Computed values

With r2SCAN+U, we obtain for triclinic Fe2Li6O7 (space group P-1) a field gradient Vzz (Fe) of 1.90 ×10²¹ V/m² and a field gradient's asymmetry (Fe) of 0.58.
With r2SCAN+rVV10, we obtain for orthorhombic AgLaBaSe3 (space group Cmcm) a field gradient Vzz (Ag) of -2.50 ×10²¹ V/m², a field gradient's asymmetry (Ag) of 0.98, a field gradient Vzz (Ba) of -3.17 ×10²¹ V/m², a field gradient's asymmetry (Ba) of 0.20, a quadrupole coupling size (Ba) of 18.1 MHz and a highest NQR line (Ba) of 9.11 MHz.
With r2SCAN+rVV10, we obtain for triclinic C19H20Ru (space group P-1) a field gradient Vzz (Ru) of -8.20 ×10²¹ V/m², a field gradient's asymmetry (Ru) of 0.36, a quadrupole coupling size (Ru) of 91.2 MHz and a highest NQR line (Ru) of 26.7 MHz.
Calculations on rhombohedral Bi2PbSe2S2 (space group R-3m) with r2SCAN+rVV10 yield a field gradient Vzz (Pb) of -0.91 ×10²¹ V/m², a field gradient's asymmetry (Pb) of 0.00, a field gradient Vzz (Bi) of 0.183 ×10²¹ V/m², a field gradient's asymmetry (Bi) of 0.00, a quadrupole coupling size (Bi) of 1.87 MHz and a highest NQR line (Bi) of 0.312 MHz.
With r2SCAN, we obtain for NaLiTcF6 (space group P-31c) a field gradient Vzz (F) of 10.3 ×10²¹ V/m² and a field gradient's asymmetry (F) of 0.24.
With r2SCAN, we obtain for triclinic CuIr2Ni2 (space group P-1) a field gradient Vzz (Cu) of 1.18 ×10²¹ V/m², a field gradient's asymmetry (Cu) of 0.25, a quadrupole coupling size (Cu) of 6.28 MHz and a highest NQR line (Cu) of 3.18 MHz.
With r2SCAN, we obtain for NpNi2 (space group Fd-3m) a field gradient Vzz (Ni) of -3.20 ×10²¹ V/m², a field gradient's asymmetry (Ni) of 0.04, a quadrupole coupling size (Ni) of 12.5 MHz and a highest NQR line (Ni) of 6.26 MHz.
With r2SCAN+rVV10, we obtain for orthorhombic CH3Cl (space group Cmc21) a field gradient Vzz (C) of 5.15 ×10²¹ V/m², a field gradient's asymmetry (C) of 0.01, a field gradient Vzz (Cl) of 34.6 ×10²¹ V/m², a field gradient's asymmetry (Cl) of 0.01, a quadrupole coupling size (Cl) of 68.3 MHz and a highest NQR line (Cl) of 34.1 MHz.